DFT results

compound	case	functional	remark	Δμz of the cell on adsorption, with z along the outward normal and positive meaning positive end outward [e Å]	zero-point energy (ZPE) contribution to the adsorption energy [eV]	adsorption entropy from harmonic vibrational frequencies at 250 °C and 1 bar [J/(mol K)]
OH-terminated amorphous Al2O3 (7.2 OH nm⁻²)	acetone adsorbed, 1.11 nm² supercell	r2SCAN+rVV10	includes a surface proton's move; one patch of a glass that a learned potential made; the slab has a lower form	0.62	0.08	-186